First-principles data

| crystal | space group | system | functional | remark | result | measured |
|---|---|---|---|---|---|---|
| Hf6NiSb2 | P31m | Cd replacing Sb, 1 in 6 | r2SCAN | - | density of states within about 0.4 eV of the Fermi level 0.649 states/eV per atom | - |
| TiGeSi | Fdd2 | (100) surface, 6.1 Å film | PBE | doubtful: it includes the strain energy of another functional's geometry | surface energy 1.77 J/m2 | - |
| ordered Ga0.5Al0.5 | R-3m | (10-10) face, 5.0 Å film | PBE+D3 | doubtful | density of states within about 0.2 eV of the Fermi level 0.526 states/eV per atom | - |
| Fe4Ni | I4/m | - | r2SCAN | - | calculated band gap 0.00 eV | - |
| Pd5NiTe6 | P-3m1 | - | SCAN | - | density of states within about 0.4 eV of the Fermi level 0.544 states/eV per atom | - |
| ordered In0.5Al0.5GaO3 | R3 | - | PBEsol | - | shear modulus (Hill average) 89.72 GPa; Young's modulus (Hill average) 234.9 GPa; elastic constant C11 362.8 GPa; elastic constant C12 167.2 GPa; elastic constant C13 120.5 GPa; elastic constant C33 315.8 GPa | - |
| TaVO5 | Pmc21 | - | PBE | - | lattice constant a 3.463 Å; lattice constant b 5.519 Å; lattice constant c 11.82 Å; density 4.585 g/cm³; mean distance to the nearest neighbour 1.791 Å; mean distance from Ta to its 5 nearest neighbours 1.947 Å | - |
| ordered Sn0.75Ge0.25S2 | P2/m | freestanding sheet, 2 layers | PET-OMAD-S+D3(BJ) (machine-learned potential) | - | cleavage energy 0.52 J/m2 | - |
| Zn3S2Se | Imm2 | (100) surface, 7.6 Å film | PBEsol+U | doubtful: it includes the strain energy of another functional's geometry | surface energy 0.50 J/m2 | - |
| ordered YSc0.5In0.5N2 | C2/m | (010) face, 8.4 Å film | PBEsol | - | electron affinity 3.09 eV | - |
| B3 TiC | - | As replacing C, 1 in 16 | PBEsol | - | lattice constant a 4.740 Å; mean distance from the doped site to its 4 nearest neighbours 2.444 Å; change in volume per atom 3.264 % | - |
| Cr2VAs2I2 | C2/m | - | SevenNet-l3i5 (machine-learned potential) | - | volume 23.8 Å³/atom | - |
| ordered Sn0.25Ge0.25Si0.5O2 | Pm | - | mBJ | - | calculated widest gap near the Fermi level 4.089 eV; calculated gap between filled and empty levels 4.089 eV | - |
| AlTaO4 | - | (001) film, about 10 Å thick, with Se for the outermost O | PBEsol | - | electron affinity 4.89 eV | - |
| Ni2In3 | P-3m1 | (0001) face, 15.8 Å film | PBEsol | - | work function 4.28 eV | - |
| trigonal Te | P3_121 | (10-11) face, 16.0 Å film | PBEsol | - | work function 4.55 eV | Te (P3121): work function = 4.73 eV (approximate, photoelectric threshold) |